| Formula | Symmetry | System | Method | Remark | Result |
|---|---|---|---|---|---|
| β-Si3N4 | P63/m | Tc on Si's site, charge +2, spin 1/2, about Cs symmetry, nucleus: Tc with 4 N at 1.82 to 1.85 Å, part of the defect and with the most spin | PBEsol on HSE06 geometries | transition-metal guests' couplings missed their lab check; the orbital term is left out, and may be large | isotropic hyperfine coupling constant a_iso of ⁹⁹Tc -164 MHz; ⁹⁹Tc dipolar hyperfine constant b (A∥ = a + 2b) 104 MHz |
| 2H-aluminum nitride | - | Va_N-Zr_Al pair, charge +1, spin 1/2, about Cs symmetry, nucleus: Zr with 4 N at 2.04 to 2.79 Å, part of the defect and with the most spin | DD-PBE0 on HSE06 geometries | not checked against measurements | C_Q(⁹¹Zr) -28.4 MHz |
| glassy Si2N2O | - | reaction Si-N + H2S → Si-SH + H-N of one molecule with one Si-N bond, avg. over 3 typical bond sites | PBE0-D3(BJ) on r2SCAN+rVV10 geometries | the same calculation in r2SCAN+rVV10 missed its lab check on reaction energies; a learned potential made the glass; many such bonds gave no path; at some sites the attacked bond doesn't fully break | reaction energy relative to the gas-phase molecule and the pristine glass (negative = exothermic) 2.35 eV |
| 4H-SiC(0001) passivated with one OH group per surface silicon | - | band of the Si-O stretch of OH bonded to Si (the higher in wavenumber of 2 such; one mode per cell), lateral cell size 1.0 nm² | DFT-PBEsol | an idealized termination | mean length of the bonds involved in the stretch 1.665 angstrom |